DFT results

## amorphous HfO₂ with 6.7 F/nm², etch step *HfF4 + HCl(g) → *HfF4-Cl + H (on 1 O) (HCl splitting its H-Cl bond), site with one Hf atom initially bonded to three O (1.96, 2.03, 2.03 Å) and four F (2.16, 2.18, 2.25, 2.43 Å), 1.19 nm² surface cell
rev-vdW-DF2//r2SCAN+rVV10 results
remark: not checked against measurements; a barrierless path may exist; a higher saddle may lie on the way; one patch of a glass that a learned potential made; one site of one small amorphous model; other bonds change too; the product isn't quite the equation's; the saddle covers only a later part of the step; the saddle covers only part of the step; the saddle may be that of another motion; the surface is metastable, as it has a lower form
energy barrier for the back reaction: 0.53 eV

## near-interface regular oxygen atom, a-Al₂O₃ on a-In₃GaZn₂O₈, 6.8 Å into the amorphous In3GaZn2O8 from interface 1, total charge +1, reaction: O-H → H on another O, sought towards the channel's middle
r2SCAN results
remark: one path at one site in one model; the products have a lower arrangement; not checked against measurements
barrier height for the reverse reaction: 0.14 eV

## an O vacancy near the interface of amorphous HfO2 on amorphous In2O3, 2.6 Å into the amorphous In2O3 from interface 2, total charge 0, reaction: the O vacancy + H2 → 2 H on its cations
RPBE results
remark: one path at one site in one model; may include a change elsewhere in the stack; not checked against measurements
barrier height for the reverse reaction: 0.89 eV

## host Zr-O bond close to the interface of an amorphous ZrO₂ film on amorphous SiO₂, 2.1 Å into the amorphous ZrO2 from interface 1, total charge 0, reaction: Zr-O + H2O → Zr-OH + H-O
HISS results
remark: one path at one site in one model; the bonds that change differ from those named; an end point may not be fully relaxed; may include a change elsewhere in the stack; more than one step, with one saddle converged; the path dips below its end; not checked against measurements
barrier height for the reverse reaction: 0.55 eV

## otherwise adsorbate-free Si(001)-(2×1) slab containing rebonded SB steps, reaction CH3* + H* → CH4(g) (recombinative desorption) at the two atoms of the upper terrace's last dimer (Si-CH3 and Ge-H), 4.73 nm² supercell
RPBE//r2SCAN+rVV10 results
remark: r2SCAN+rVV10 missed its lab check on barriers; a structure isn't fully relaxed; its electronic state is in doubt; the steps were kept buckled, though a level form with spins is lower in some methods
reverse barrier from the adsorbed products: 1.21 eV

## a Si dangling bond (backed by two O and one Si) near the interface of SiO2 on Si(110), 1.4 Å into the amorphous SiO2 from interface 1, total charge 0, reaction: Si-H + HF → Si-F + H2
r2SCAN results
remark: one path at one site in one model; the products have a lower arrangement; not checked against measurements
barrier height for the reverse reaction: 2.06 eV
energy of reaction (final minus initial state): -0.61 eV

## germanium dangling bond back-bonded to three germanium atoms near the interface of Al₂O₃ with Ge(001), 0.6 Å into the Ge from interface 2, the lower (001) face of Ge against Al2O3, total charge +1, reaction: Ge-H + H on an anion → bare Ge + H2
HISS results
remark: one path at one site in one model; the end was held apart, and is no minimum; a doubtful saddle; no saddle lies above both ends; not checked against measurements
barrier height for the reverse reaction: 0.00 eV

## fluorinated β-Ga2O3(010), with 11.6 F per nm², ligand transfer F* + SiCl4 → Cl* + SiFCl3, which hands Cl to a top Ga atom (originally bonded to 3 F and 2 O; already with 2 Cl in place of as many F), 1.37 nm² cell
r2SCAN+rVV10 results
remark: this method missed its lab check on barriers; other bonds change too; the surface is metastable, as it has a lower form
reverse barrier from the adsorbed products: 2.31 eV

## Ga dangling bond back-bonded to three N atoms near the SiO₂/GaN(11̄00) interface, 0.7 Å into the GaN from interface 1, total charge 0, reaction: Ga• + H2 → Ga-H + H
RPBE results
remark: one path at one site in one model; the end was held apart, and is no minimum; a doubtful saddle; no saddle lies above both ends; not checked against measurements
barrier height for the reverse reaction: 0.00 eV

## GaAs(110), with one OH on each top Ga and one H on each top As, etch step *Ga + *AsH2 + HF(g) → *Ga-F + AsH3(g) (HF turning AsH2 into AsH3; once the site has reacted with 1 HF), 1.35 nm² supercell
r2SCAN+rVV10 results
remark: not checked against measurements; a higher saddle may lie on the way; a lower path may exist; a surface atom is also pulled from its site; the saddle covers only a later part of the step; the saddle covers only part of the step; the surface is metastable, as it has a lower form
reverse barrier from the adsorbed products: 0.21 eV

## AlN(101̄0) with all top-layer Al and N atoms singly terminated by OH and H, respectively, etch step *Al + *OH + HBr(g) → *Al-Br + H2O(g) (HBr turning OH into H2O), cell area 0.93 nm²
r2SCAN+rVV10 results
remark: not checked against measurements; a barrierless path may exist; a higher saddle may lie on the way; the saddle covers only a later part of the step; the saddle covers only part of the step; the surface is metastable, as it has a lower form
reverse barrier from the adsorbed products: 0.62 eV

## O vacancy in the vicinity of the a-SiO₂/a-HfO₂ interface, 0.8 Å into the amorphous SiO2 from interface 1, total charge +2, reaction: H in the O vacancy + H on a nearby anion → the vacancy + H2
r2SCAN results
remark: one path at one site in one model; an end point may not be fully relaxed; may include a change elsewhere in the stack; more than one step, with one saddle converged; the products have a lower arrangement; not checked against measurements
barrier height for the reverse reaction: 1.10 eV

## dangling bond on a germanium atom with two Ge and one O nearest neighbors, in the vicinity of the HfO₂/Ge(001) interface, 0.4 Å into the Ge from interface 2, the lower (001) face of Ge against HfO2, total charge +1, reaction: Ge-H + H on an anion → bare Ge + H2
HISS results
remark: one path at one site in one model; the bonds that change differ from those named; may include a change elsewhere in the stack; the end differs between HSE06 and r2SCAN; not checked against measurements
barrier height for the reverse reaction: 0.34 eV
energy of reaction (final minus initial state): 2.28 eV

## Si(100)-(2×1), with one H on each dimer atom, etch step (*Si)SiBr3 + HBr(g) → *SiH + SiBr4(g) (HBr breaking the last Si-Si back bond; once the site has reacted with 2 HBr), 1.18 nm² cell
r2SCAN+rVV10 results
remark: this method missed its lab check on barriers; a lower path may exist; may include the relief of strain in an etched pit
reverse barrier from the adsorbed products: 2.98 eV

## bare (0001) face of alpha-phase Al₂O₃, ligand transfer O* + CF4 → O-CF3* + F*, which hands F to a top Al atom (originally bonded to 3 O), 1.37 nm² supercell
r2SCAN+rVV10 results
remark: not checked against measurements; other bonds change too
energy barrier for the back reaction: 3.75 eV

## otherwise H-covered 4H-SiC(000-1) with bilayer steps, reaction CH3* + H* → CH4(g) (recombinative desorption) at two neighbouring atoms of a step's edge (Si-CH3 and Si-H), 2.62 nm² cell
RPBE//r2SCAN+rVV10 results
remark: r2SCAN+rVV10 missed its lab check on barriers; a spin crossing wasn't calculated; a state with two lone dangling bonds may have a lower, spin-polarized form; a structure isn't fully relaxed; its electronic state is in doubt
reverse barrier from the adsorbed products: 1.10 eV

## an O vacancy near the interface of amorphous HfO2 on amorphous InGa3Zn2O8, 1.0 Å into the amorphous HfO2 from interface 1, total charge +2, reaction: H in the O vacancy + H on a nearby anion → the vacancy + H2
HISS results
remark: one path at one site in one model; the H2 is bound to the site; the end is hardly a minimum; not checked against measurements
barrier height for the reverse reaction: 0.04 eV

## Re(0001) with 5.7×10¹⁴ Cl/cm² on its terrace, etch step *ReCl4 + *Cl → ReCl5(g) (the Re is an adatom, and takes Cl from the terrace), 1.05 nm² supercell
rev-vdW-DF2//r2SCAN+rVV10 results
remark: not checked against measurements; a structure isn't fully relaxed; the saddle may be that of another motion
reverse barrier from the adsorbed products: 0.19 eV

## near-interface N dangling bond back-bonded to two Ga and one Al for SiO₂ on polar Al₀.₂₅Ga₀.₇₅N faces, 0.8 Å into the Al0.25Ga0.75N from interface 2, the N face, (000-1), of Al0.25Ga0.75N against SiO2, total charge 0, reaction: N• + H2 → N-H + H
r2SCAN results
remark: one path at one site in one model; not checked against measurements
barrier height for the reverse reaction: 0.68 eV

## O vacancy in the vicinity of the a-InGaZnO₄/a-HfO₂ interface, 0.5 Å into the amorphous InGaZnO4 from interface 2, total charge +1, reaction: H in the O vacancy → the vacancy + H on a nearby anion
r2SCAN results
remark: one path at one site in one model; the products have a lower arrangement; not checked against measurements
barrier height for the reverse reaction: 0.39 eV
energy of reaction (final minus initial state): 1.11 eV

## (0001) surface of GaN with three quarters of the topmost gallium atoms capped by NH₂ and the remainder by NH₃, etch step *Ga + *NH2 + HF(g) → *Ga-F + NH3(g) (HF turning NH2 into NH3), 1.05 nm² supercell
rev-vdW-DF2//r2SCAN+rVV10 results
remark: not checked against measurements; a barrierless path may exist; a higher saddle may lie on the way; the polar slab has an unscreened field; the saddle covers only a later part of the step; the saddle covers only part of the step
reverse barrier from the adsorbed products: 0.26 eV

## C₃-back-bonded Si dangling bond near the polar-face interfaces of nitrided SiO₂ with 4H-SiC, 0.7 Å into the 4H-SiC from interface 1, the Si face, (0001), of 4H-SiC against nitrided SiO2, total charge 0, reaction: Si• + H2 → Si-H + H
LC-ωPBE results
remark: one path at one site in one model; the end is hardly a minimum; the same calculation in HSE06 missed its lab check
barrier height for the reverse reaction: 0.07 eV
energy of reaction (final minus initial state): 0.50 eV

## Si2N• center near the Si₃N₄/Si(001) interface, 3.1 Å into the amorphous Si3N4 from interface 1, total charge 0, reaction: N• + H2 → N-H + H
LC-ωPBE results
remark: one path at one site in one model; the products have a lower arrangement; not checked against measurements
barrier height for the reverse reaction: 0.80 eV

## unsaturated Ga bond with As_2O back-bonds near the interface of Al₂O₃ on cation-terminated In₀.₅Ga₀.₅As(001), 0.5 Å into the In0.5Ga0.5As from interface 2, the lower cation-terminated (001) face of In0.5Ga0.5As against Al2O3, total charge 0, reaction: Ga-H → bare Ga + H in a nearby bond
r2SCAN results
remark: one path at one site in one model; the bonds that change differ from those named; the products have a lower arrangement; not checked against measurements
barrier height for the reverse reaction: 0.24 eV
energy of reaction (final minus initial state): 0.83 eV

## hydroxylated TiO₂(001) (anatase), 4.7 terminal OH nm⁻², etch step *Ti + *OH + HBr(g) → *Ti-Br + H2O(g) (HBr turning OH into H2O), 1.28 nm² supercell
RPBE//r2SCAN+rVV10 results
remark: not checked against measurements; a barrierless path may exist; a higher saddle may lie on the way; the saddle covers only a later part of the step; the saddle covers only part of the step
reverse barrier from the adsorbed products: 0.23 eV

## amorphous Si3N4 with 4.3 NH2 and 4.3 NH per nm², etch step (*N)SiF3 + HF(g) + NH3(g) → *NH + NH3(g) + SiF4(g) (HF breaking the last Si-N back bond, with NH3 as the proton's relay; once the site has reacted with 2 HF; the site also has a dative bond to *NH2), at the Si that starts bonded to F at 1.61, F at 1.61, F at 1.63, N at 1.73 and N at 2.15 Å, whose 1.73 Å bond breaks, 1.16 nm² cell
RPBE//r2SCAN+rVV10 results
remark: r2SCAN+rVV10 missed its lab check on barriers; a higher saddle may lie on the way; its edge-sharing tetrahedra may be unusually reactive; one patch of a glass that a learned potential made; one site of one small amorphous model; the by-product is still bonded; the surface is metastable, as it has a lower form
reverse barrier from the adsorbed products: 1.35 eV

## NiAl(110) with 4.3 Cl per nm² on its terrace, etch step *NiCl + *Cl → NiCl2(g) (the Ni is an adatom, and takes Cl from the terrace), 0.92 nm² supercell
r2SCAN+rVV10 results
remark: not checked against measurements; the product is barely a minimum
reverse barrier from the adsorbed products: 0.01 eV

## clean MgO(100) surface, etch step *MgBr + HBr(g) → *MgBr-Br + H (on 1 O) (HBr splitting its H-Br bond; once the site has reacted with 1 HBr), cell area 1.41 nm²
r2SCAN+rVV10 results
remark: not checked against measurements; a barrierless path may exist; a lower path may exist; the product isn't quite the equation's
reverse activation barrier measured from an intermediate state: 0.91 eV

## α-cristobalite SiO₂(101) with a single-silanol density of 4.9 × 10^14 cm⁻², etch step (*O)Si(OH)3 + H2O(g) + H2O(g) → *OH + H2O(g) + Si(OH)4(g) (H2O breaking the last Si-O back bond, with a second H2O as the proton's relay; once the site has reacted with 2 H2O), 1.63 nm² supercell
HSE06-D3(BJ)//r2SCAN+rVV10 results
remark: r2SCAN+rVV10 missed its lab check on barriers; a higher saddle may lie on the way; the saddle covers only a later part of the step; the saddle covers only part of the step
reverse barrier from the adsorbed products: 2.19 eV

## O vacancy near the interface of La-doped HfO2/SiO2 on Si(001), 1.8 Å into the amorphous HfO2 from interface 2, the first interface of SiO2 with HfO2, total charge +1, reaction: H in the O vacancy → the vacancy + H on a nearby anion
HISS results
remark: one path at one site in one model; the products have a lower arrangement; not checked against measurements
barrier height for the reverse reaction: 0.74 eV
energy of reaction (final minus initial state): 2.59 eV

## H/Ge(110) at a coverage of one H on every top-layer Ge atom, etch step (*Ge)(*GeH)2GeH + H2O(g) → (*GeH)2GeH(OH) + *GeH (H2O breaking the Ge-Ge back bond), cell area 1.36 nm²
HSE06-D3(BJ)//r2SCAN+rVV10 with a ωB97M-V cluster correction results
remark: r2SCAN+rVV10 missed its lab check on barriers; a higher saddle may lie on the way; the saddle covers only a later part of the step; the saddle covers only part of the step
energy barrier for the reverse reaction: 0.86 eV

## SiO₂ on Si₀.₇₅Ge₀.₂₅(001) strained to the silicon lattice, Si dangling bond (backed by two Si and one Ge, a centre of the Pb family) near the interface, 0.9 Å into the Si0.75Ge0.25 from interface 1, total charge +1, reaction: Si-H + H on an anion → bare Si + H2
HSE06 results
remark: one path at one site in one model; an end point may not be fully relaxed; this method missed its lab check
barrier height for the reverse reaction: 0.14 eV